Computed values

RPBE on rescaled r²SCAN geometries gives Br trapped at a vacancy of Mo in cubic Mo₃Si in Pm-3n (remark: not checked against measurements; the small cell strains the interstitial, raising its energy) a log₁₀ c_v for 50% Br trapping at 100 °C (c_v in vacancies per host atom) of -93.1, a log₁₀ c_v for 50% Br trapping at 400 °C (c_v in vacancies per host atom) of -52.0 and a log₁₀ c_v for 50% Br trapping at 800 °C (c_v in vacancies per host atom) of -32.9.